{"compound": "HfO2 in the tetragonal P42/nmc phase with 6.25% tin substitution on the cation sublattice", "system": "epitaxially strained to the (111) plane of the polar phase at +2% biaxial strain, in its own lowest-energy orientation, single Hf30Sn2O64 SQS", "method": "HSE06 on r2SCAN+rVV10 geometries", "remark": "not checked against measurements; the tetragonal cell is distorted, and is tetragonal only on average", "computed band gap (counting any defect levels) [eV]": 6.0}
{"compound": "clean AlN(10-10) surface", "system": "Si atom (bonded to H and 3 N) of intact adsorbed SiH(NMe2)3, adsorbed at an areal density of 1.08/nm²", "method": "HSE06 ΔSCF on r2SCAN+rVV10 geometries", "remark": "not checked against measurements; at best metastable, as a reacted form is lower", "core-level Si 2p3/2 binding-energy shift (relative to Si bonded to H and 3 N in gaseous SiH(NMe2)3) [eV]": 1.45}
{"compound": "the reaction BC* → B* + C* on Al-terminated γ-TiAl(110)", "method": "rev-vdW-DF2", "remark": "this method missed its lab check", "activation barrier relative to the adsorbed reactant [eV]": 1.25}
{"compound": "Ca-substituted ZnO in the rocksalt structure (Ca cation-site fraction 33.3%)", "system": "fully relaxed, single Zn32Ca16O48 SQS", "method": "DFT-PBEsol", "remark": "the same calculation in r2SCAN+rVV10 missed its lab check", "total energy difference with respect to the wurtzite phase [meV per formula unit]": 64.1}
{"compound": "CH3CH adsorbed on Al/Co-terminated CoAl(110)", "method": "r2SCAN+rVV10//rev-vdW-DF2", "remark": "the same calculation in rev-vdW-DF2 missed its lab check; the slab's lower magnetic state isn't used", "formation energy relative to CH4(g) and H2(g) [eV]": 1.20}
{"compound": "4H-silicon carbide", "system": "(C_i–Ga_Si) defect complex, 4H polytype, charge +1, Cs symmetry, local vibrational mode: the only one, mainly a stretch of C-C", "method": "HSE06 at r2SCAN's lattice", "harmonic vibrational frequency [1/cm]": 1927}
{"compound": "N occupying the oxygen site in underdense a-InGaZnO4 (ρ = 5.24 g cm⁻³)", "method": "HISS", "remark": "a learned potential made the glass; not checked against measurements, and a related check on crystals missed", "spread (1σ) of the +1/-1 defect transition level over sites [eV]": 0.26, "RMS deviation of E(+1/-1) − EV from its site average [eV]": 0.26}
{"compound": "fcc rhodium (111) junction with a 6-atomic-plane rock-salt TiN(001) liner", "system": "lowest layer named first, shared in-plane supercell holding 16:11:16 surface cells, peak strain 1.6%, angle between close-packed rows across the lower interface 4°, across the upper 4°, metal on the two sides in twinned orientations", "method": "DFT-r2SCAN", "remark": "this method missed its lab check; an idealized interface; it has moments that may be an artifact", "interfacial work of adhesion between TiN and the underlying Rh [J/m2]": 2.25, "adhesion energy between the TiN and the upper Rh [J/m2]": 2.21}
{"compound": "tetragonal Ta2Se", "space_group": "P4/nmm, No. 129", "system": "r2SCAN lattice parameters and atomic positions", "method": "DFT-PBEsol", "remark": "without dispersion, so weakly bound layers or chains may lie too far apart", "specific Sharvin conductance, (001) plane [×10¹⁵ S/m²]": 0.233, "specific Sharvin conductance, (100) plane [×10¹⁵ S/m²]": 0.382, "specific Sharvin conductance, (110) plane [×10¹⁵ S/m²]": 0.353, "specific Sharvin conductance, (101) plane [×10¹⁵ S/m²]": 0.374, "specific Sharvin conductance, (111) plane [×10¹⁵ S/m²]": 0.354}
{"compound": "hydroxylated monoclinic HfO2(-111), with 2.3 terminal OH and 2.3 bridging OH per nm²", "system": "band of the bend of OH bonded to two Hf (mixed with the Hf-O stretch of OH bonded to two Hf; the 4th highest in wavenumber of 5 such; one mode per cell) at the reacting site after the step O-HfCl3* + H2O → O-HfCl2(OH)* + HCl (earlier: HfCl4 binds at O-H and loses Cl as HCl), 1.3 nm² cell", "method": "DFT-PBEsol", "remark": "not checked against measurements; the product may have lower forms; rough, from few k-points", "per-cell infrared absorption intensity summed over x and y in the surface plane [km/mol]": 16}
{"compound": "OsAl", "space_group": "Pm-3m", "system": "F trapped at a vacancy of Os", "method": "PBEsol on rescaled r2SCAN geometries", "remark": "not checked against measurements", "log10 of the vacancy-to-host-atom ratio at which half of the fluorine is trapped at 100 °C": -46.3, "log10 of the vacancy-to-host-atom ratio at which half of the fluorine is trapped at 400 °C": -26.1, "log10 of the vacancy-to-host-atom ratio at which half of the fluorine is trapped at 800 °C": -16.8}
{"compound": "monoclinic P21/c HfO2 with 3.12% cation-site Ba doping and 1.56% of O sites vacant for charge compensation", "system": "epitaxially strained to the (111) plane of the polar phase at +2% biaxial strain, in its own lowest-energy orientation, single Hf31BaO63 SQS", "method": "r2SCAN+rVV10", "remark": "not checked against measurements", "energy relative to the polar o-phase (Pca2_1) film [meV per formula unit]": -10.0}